First-principles data

ZrSe2 monolayer capped by ZrSSe (S-Zr-Se from the bottom), with the cap layer shifted 5/6 of the long in-plane cell diagonal from AbC CbA stacking, bottom-up stacking notation with anions in capitals, lattice-matched by strain, the AbC AcB registry lies at 1/3 | r2SCAN+rVV10 (remark: not checked against measurements) | E_tot − E_tot(AbC AcB stacking): 38.82 meV per unit cell | vdW gap d_vdW (atomic plane to atomic plane): 3.406 angstrom | electrostatic potential offset between vacuum plateaus (top minus bottom): -95.3 mV
HfSSe (Se-Hf-S from the bottom) on HfSe2 bilayer in AbC CbA stacking, stacking order: bottom → top, anions: uppercase, in-plane lattices: strained to match | DFT (LDA) (remark: not checked against measurements; rough, as the gap is nearly or fully closed) | E_tot − E_tot(AbC AcB stacking): 62.55 meV per unit cell | vdW gap d_vdW (atomic plane to atomic plane): 3.517 angstrom | electrostatic potential offset between vacuum plateaus (top minus bottom): 77.6 mV
ZrS2 monolayer capped by ZrSSe (S-Zr-Se from the bottom), with the cap layer shifted 5/6 of the long in-plane cell diagonal from AbC CbA stacking, bottom-up stacking notation with anions in capitals, lattice-matched by strain, the AbC AcB registry lies at 1/3 | r2SCAN+rVV10 (remark: not checked against measurements) | E_tot − E_tot(AbC AcB stacking): 36.94 meV per unit cell | vdW gap d_vdW (atomic plane to atomic plane): 3.341 angstrom | electrostatic potential offset between vacuum plateaus (top minus bottom): -56.9 mV
an antiparallel bilayer of CdI2-type ZnBr2 on ZrS2 with its upper layer shifted 7/12 of the cell's long diagonal from AbC CbA stacking, sites lettered from the bottom, anions in capitals, strained to a common lattice, AbC AcB is at 1/3 | r2SCAN+rVV10 (remark: not checked against measurements) | E_tot − E_tot(AbC AcB stacking): 13.93 meV per unit cell | vdW gap d_vdW (atomic plane to atomic plane): 3.258 angstrom | electrostatic potential offset between vacuum plateaus (top minus bottom): 73.4 mV